M-gadolinium niobate | PBEsol | magnetic moment per atom: 1.17 Bohr magnetons per atom
WCo4Rh4 (Cm) | r²SCAN-L | magnetic moment per atom: 0.81 Bohr magnetons per atom
KMnVF6(11-20) slab (P312), 8.2 Å film | PBEsol | magnetic moment per atom: 0.78 Bohr magnetons per atom
RhAg2F8 (C2/m), (001) surface, 8.7 Å film | PBEsol | magnetic moment per atom: 0.17 Bohr magnetons per atom
Fe4ZnGa(100) slab (C2/m), 14.0 Å film | WC | magnetic moment per atom: 1.57 Bohr magnetons per atom
FePd5Cu6(001) slab (Immm), 17.2 Å film | WC | magnetic moment per atom: 0.32 Bohr magnetons per atom
Pb2TaRuO6(11-20) slab (R-3), 8.5 Å film | HSE06 | magnetic moment per atom: 0.10 Bohr magnetons per atom
Pt3Ni5(11-20) slab (R3m), 4.0 Å film | PBEsol | magnetic moment per atom: 0.67 Bohr magnetons per atom
Co3Ni2Al5, (101) film, about 11 Å thick ({510} on the underlying cubic axes), with Cu for the outermost Al | PBEsol | magnetic moment per atom: 0.14 Bohr magnetons per atom
FePt5(110) slab (P4/mmm), 7.7 Å film | HSE06 | magnetic moment per atom: 0.79 Bohr magnetons per atom
TiFeIrGa(110) slab (F-43m), 8.4 Å film | vdW-DF2 | magnetic moment per atom: 0.18 Bohr magnetons per atom
Ti4CuZn, (110) film, about 10 Å thick, with Au for the outermost Cu | PBEsol | magnetic moment per atom: 0.23 Bohr magnetons per atom
Hf2NiAg3(110) slab (P4mm), 4.8 Å film | PBEsol | magnetic moment per atom: 0.00 Bohr magnetons per atom
Ni4Au2Cu3 (C2/m) | HISS | magnetic moment per atom: 0.42 Bohr magnetons per atom
scheelite-type potassium perruthenate | HSE06 | magnetic moment per atom: 0.17 Bohr magnetons per atom
MnNiCu2 (I4/mmm), (100) surface, 5.3 Å film | HSE12s | magnetic moment per atom: 1.32 Bohr magnetons per atom